Computed values

With mBJ, we obtain for a neutral fluorine-site vacancy (V_F) (site 3 of 4) in monoclinic ordered Mg0.75Cd0.25F2 (space group P2/m) (24-atom cell) (remark: doubtful) a net spin magnetic moment per cell of 1 μB and a largest on-site spin moment of 0.136 μB.
With r2SCAN0, we obtain for a ruthenium dopant on a gallium site (Ru_Ga) (site 1 of 2) in monoclinic ordered In0.4Ga0.4Al0.2P (space group Cm) (1 in 6) a net spin magnetic moment per cell of 1 μB and a largest on-site spin moment of 0.690 μB.
Calculations on a bismuth dopant on a cadmium site (Bi_Cd) in rhombohedral CdNiTi2O6 (cadmium nickel titanium oxide) (space group R3) (1 in 4) with GGA-PBE yield a net spin magnetic moment per cell of 7.001 μB and a largest on-site spin moment of 1.466 μB.
Calculations on an arsenic dopant on an oxygen site (As_O) (site 2 of 4) in monoclinic aluminium niobate (1 in 32) with PW91 (remark: doubtful) yield a net spin magnetic moment per cell of 1 μB and a largest on-site spin moment of 0.578 μB.
With PBE+D3(BJ), we obtain for an antimony dopant on a tellurium site (Sb_Te) in trigonal ordered GaTe0.25Se0.25S0.5 (space group P3m1) (1 in 4) (remark: doubtful: the moment doesn't fit the electron count, so bands are partly filled on this k-mesh) a net spin magnetic moment per cell of 0.556 μB and a largest on-site spin moment of 0.099 μB.
Calculations on a zinc dopant on an iron site (Zn_Fe) in calcite-type ferric borate (1 in 8) with GGA-PBE yield a net spin magnetic moment per cell of 4 μB and a largest on-site spin moment of 3.733 μB.
Calculations on a lithium dopant on a germanium site (Li_Ge) (next to 2 Se and 1 Te) in a sheet of ordered GeSe0.75Te0.25 (1 in 16) with GGA-PBEsol (remark: doubtful: the moment doesn't fit the electron count, so bands are partly filled on this k-mesh) yield a net spin magnetic moment per cell of 0.502 μB and a largest on-site spin moment of 0.054 μB.
Calculations on Pd substituting for Li in Li2CdMn3O8 (space group R-3m) (1 in 4) with GGA-PBE (remark: doubtful) yield a net spin magnetic moment per cell of 17 μB and a largest on-site spin moment of 2.488 μB.
With PBE+D4, we obtain for the neutral hydrogen interstitial (H_i) in trigonal ordered In0.25Ga0.75Se0.75S0.25 (space group P3m1) (32-atom cell) (remark: doubtful: the moment doesn't fit the electron count, so bands are partly filled on this k-mesh) a net spin magnetic moment per cell of 0.555 μB and a largest on-site spin moment of 0.163 μB.
Calculations on a neutral Sb vacancy in Co2Sb (space group P4/nmm) (24-atom cell) with GGA-PBEsol (remark: doubtful) yield a net spin magnetic moment per cell of 17.6 μB.
With vdW-DF-cx, we obtain for the neutral fluorine interstitial (F_i) in rhombohedral ordered Mg0.5Zn0.5O (space group R-3m) (28-atom cell) a net spin magnetic moment per cell of 1 μB and a largest on-site spin moment of 0.426 μB.
Calculations on a bromine dopant on a selenium site (Br_Se) (next to 2 Pt and 1 Se) in triclinic PdPtS2Se2 (space group P-1) (12.5% Br) with WC yield a net spin magnetic moment per cell of 0.926 μB and a largest on-site spin moment of 0.479 μB.
With PBE+D3(BJ), we obtain for a niobium dopant on a molybdenum site (Nb_Mo) (site 1 of 2) in trigonal ordered W0.5Mo0.5Se1.25Te0.75 (space group P3m1) (1 in 6) (remark: doubtful) a net spin magnetic moment per cell of 0.208 μB and a largest on-site spin moment of 0.038 μB.
Calculations on a neutral nitrogen-site vacancy (V_N) (site 3 of 4) in monoclinic ordered In0.25Ga0.25Al0.5N (space group Pm) (32-atom cell) with GGA-PBEsol (remark: doubtful: the moment doesn't fit the electron count, so bands are partly filled on this k-mesh) yield a net spin magnetic moment per cell of 0.818 μB and a largest on-site spin moment of 0.136 μB.
With optB86b-vdW, we obtain for Sb substituting for Te (6-fold site) in a sheet of Bi2Te3 (1 in 21) (remark: doubtful) a net spin magnetic moment per cell of 0.498 μB and a largest on-site spin moment of 0.065 μB.
With r²SCAN, we obtain for a neutral magnesium-site vacancy (V_Mg) in pseudobrookite-type magnesium dititanate (48-atom cell) a net spin magnetic moment per cell of 1.993 μB and a largest on-site spin moment of 0.193 μB.
With GGA-PBEsol, we obtain for a nitrogen dopant on an oxygen site (N_O) (next to 3 Sn and 1 Zn) in orthorhombic ordered Mg0.5Zn0.5Sn2O5 (space group Amm2) (5% N) a net spin magnetic moment per cell of 0.999 μB and a largest on-site spin moment of 0.353 μB.
With PBE+D3(BJ), we obtain for a tin dopant on an antimony site (Sn_Sb) in orthorhombic antimony sulfide iodide (SbSI) (space group Pnma) (1 in 8) (remark: doubtful: the moment doesn't fit the electron count, so bands are partly filled on this k-mesh) a net spin magnetic moment per cell of 0.666 μB and a largest on-site spin moment of 0.134 μB.
Calculations on In substituting for Pb in tetragonal PbTiO3 (space group P4mm) (25% In) with GGA-PBE yield a net spin magnetic moment per cell of 0.996 μB.
With GGA-PBEsol, we obtain for C substituting for N (next to 3 Ge) in Ge3Si3N8 (space group P-6) (1 in 16) (remark: doubtful) a net spin magnetic moment per cell of 0.500 μB and a largest on-site spin moment of 0.119 μB.
Calculations on a calcium dopant on a potassium site (Ca_K) (11-fold site) in hexagonal potassium arsenide (K3As) (space group P63/mmc) (5.56% Ca) with GGA-PBEsol (remark: doubtful: the moment doesn't fit the electron count, so bands are partly filled on this k-mesh) yield a net spin magnetic moment per cell of 0.505 μB and a largest on-site spin moment of 0.014 μB.
Calculations on a silicon dopant on an arsenic site (Si_As) (site 3 of 3) in a sheet of ordered GeAs0.5P0.5 (11.1% Si) with r²SCAN yield a net spin magnetic moment per cell of 1 μB and a largest on-site spin moment of 0.231 μB.
With LDA, we obtain for a silver dopant on a zinc site (Ag_Zn) in rhombohedral zinc tin nitride (ZnSnN2) (space group R3m) (1 in 7) (remark: doubtful: the moment doesn't fit the electron count, so bands are partly filled on this k-mesh) a net spin magnetic moment per cell of 0.632 μB and a largest on-site spin moment of 0.127 μB.
Calculations on Co substituting for Mn (site 1 of 2) in Mn4Al11 (space group P-1) (1 in 8) with BLYP yield a net spin magnetic moment per cell of 0.000 μB and a largest on-site spin moment of 0.011 μB.